DFT results

reaction Rh(CH2CHCHCH2)(Cp)* + O* → Rh(cyclo[CCHCHCHCH])(CH2CHCHCH2)* + OH* on Rh(100) by harmonic transition-state theory on RPBE//rev-vdW-DF2 (remark: an adsorbate's ring lies on the surface, and has nearly left its metal; a lower path, on which other bonds change too, may exist) => log10 of the forward rate constant in s⁻¹ (200 °C, per site at unit coverages) -3.6, log10 of the forward rate constant in s⁻¹ (300 °C, per site at unit coverages) -0.8, log10 of the forward rate constant in s⁻¹ (400 °C, per site at unit coverages) 1.2, log10 of the backward rate constant in s⁻¹ (300 °C, per site at unit coverages) -9.0